First-principles data

CuRh2Zr [P4/mmm, #123]; phonons alone in r2SCAN, at 300 K; mean free path of electrons at 300 K in r2SCAN: 7.8 nm